Computed values

La,Nb-codoped polar orthorhombic HfO2 (Pca2₁) with 6.25% La and 6.25% Nb on the cation sites, zero external stress, one Hf28La2Nb2O64 SQS supercell, one domain, index 1 for the long axis and 3 for the polar axis, pointing along P relative to fluorite; DFT-r2SCAN (remark: not checked against measurements); elastic constant C44: 89 GPa; elastic constant C55: 81 GPa; elastic constant C66: 121 GPa
La–Ge co-doped polar o-phase Hf0.5Zr0.5O2 (Pca2_1) with La on 12.5% and Ge on 6.25% of cation sites, compensated by vacancies on 3.12% of O sites, zero external stress, one Hf13Zr13La4Ge2O62 SQS supercell, one domain, index 1 for the long axis and 3 for the polar axis, pointing along P relative to fluorite; DFT-HSE06 (remark: not checked against measurements; the polar phase is strongly distorted); elastic constant C44: 57 GPa; elastic constant C55: 47 GPa; elastic constant C66: 78 GPa